Simulation summary

When Cl6 Pu1 Rb1 in P3̄1c is calculated with HSE06, the calculated band gap is 2.32 eV.
When CsBrO4 in I41/amd is calculated with HSE06, the calculated band gap is 5.61 eV.